Simulation summary

formula  symmetry  case  method  result
NaMgBi  P-62m  face: (0 0 1)  a learned potential, on slabs that it relaxed and DFT didn't  Wulff-averaged surface energy from slabs optimized by a machine learning interatomic potential without DFT relaxation 0.55 J/m^2; fractional contribution of the dominant facet family to the Wulff surface area, using MLFF-relaxed rather than DFT-relaxed slabs 42 %; flatness of the Wulff polyhedron based on surface slabs relaxed only with a machine-learned force field 1.19; equilibrium crystal shape (ECS) elongation from MLFF-relaxed slabs without DFT relaxation 1; sphericity Ψ of the Wulff construction from slabs optimized with a machine-learned interatomic potential and not with DFT 0.96; area fraction of {001} facets in the Wulff shape (MLIP-relaxed slabs, no DFT relaxation) 2 %
cubic SnIn6CdP8  F-43m  -  a learned potential, on slabs that it relaxed and DFT didn't  Wulff-averaged surface energy from slabs optimized by a machine learning interatomic potential without DFT relaxation 0.85 J/m^2; fractional contribution of the dominant facet family to the Wulff surface area, using MLFF-relaxed rather than DFT-relaxed slabs 90 %; flatness of the Wulff polyhedron based on surface slabs relaxed only with a machine-learned force field 1; equilibrium crystal shape (ECS) elongation from MLFF-relaxed slabs without DFT relaxation 1; sphericity Ψ of the Wulff construction from slabs optimized with a machine-learned interatomic potential and not with DFT 0.93
ScWMo2  P4/nmm  -  a learned potential, on slabs that it relaxed and DFT didn't  Wulff-averaged surface energy from slabs optimized by a machine learning interatomic potential without DFT relaxation 1.92 J/m^2; fractional contribution of the dominant facet family to the Wulff surface area, using MLFF-relaxed rather than DFT-relaxed slabs 53 %; flatness of the Wulff polyhedron based on surface slabs relaxed only with a machine-learned force field 2.35; equilibrium crystal shape (ECS) elongation from MLFF-relaxed slabs without DFT relaxation 1; sphericity Ψ of the Wulff construction from slabs optimized with a machine-learned interatomic potential and not with DFT 0.80
tetragonal Cu2Zr2Sc  I4/mmm  -  a learned potential, on slabs that it relaxed and DFT didn't  Wulff-averaged surface energy from slabs optimized by a machine learning interatomic potential without DFT relaxation 1.85 J/m^2; fractional contribution of the dominant facet family to the Wulff surface area, using MLFF-relaxed rather than DFT-relaxed slabs 37 %; flatness of the Wulff polyhedron based on surface slabs relaxed only with a machine-learned force field 1.06; equilibrium crystal shape (ECS) elongation from MLFF-relaxed slabs without DFT relaxation 1; sphericity Ψ of the Wulff construction from slabs optimized with a machine-learned interatomic potential and not with DFT 0.97
tetragonal Mg7Rb2Te8  P-4m2  face: (1 1 9)  a learned potential, on slabs that it relaxed and DFT didn't  Wulff-averaged surface energy from slabs optimized by a machine learning interatomic potential without DFT relaxation 0.31 J/m^2; fractional contribution of the dominant facet family to the Wulff surface area, using MLFF-relaxed rather than DFT-relaxed slabs 47 %; flatness of the Wulff polyhedron based on surface slabs relaxed only with a machine-learned force field 2.5; equilibrium crystal shape (ECS) elongation from MLFF-relaxed slabs without DFT relaxation 1; sphericity Ψ of the Wulff construction from slabs optimized with a machine-learned interatomic potential and not with DFT 0.79; area fraction of {119} facets in the Wulff shape (MLIP-relaxed slabs, no DFT relaxation) 23 %
A15 Ta3Ge  -  -  a learned potential, on slabs that it relaxed and DFT didn't  Wulff-averaged surface energy from slabs optimized by a machine learning interatomic potential without DFT relaxation 2.39 J/m^2; fractional contribution of the dominant facet family to the Wulff surface area, using MLFF-relaxed rather than DFT-relaxed slabs 77 %; flatness of the Wulff polyhedron based on surface slabs relaxed only with a machine-learned force field 1; equilibrium crystal shape (ECS) elongation from MLFF-relaxed slabs without DFT relaxation 1; sphericity Ψ of the Wulff construction from slabs optimized with a machine-learned interatomic potential and not with DFT 0.97
Laves phase Bi2Cs  Fd-3m  -  a learned potential, on slabs that it relaxed and DFT didn't  Wulff-averaged surface energy from slabs optimized by a machine learning interatomic potential without DFT relaxation 0.30 J/m^2; fractional contribution of the dominant facet family to the Wulff surface area, using MLFF-relaxed rather than DFT-relaxed slabs 47 %; flatness of the Wulff polyhedron based on surface slabs relaxed only with a machine-learned force field 1; equilibrium crystal shape (ECS) elongation from MLFF-relaxed slabs without DFT relaxation 1; sphericity Ψ of the Wulff construction from slabs optimized with a machine-learned interatomic potential and not with DFT 0.98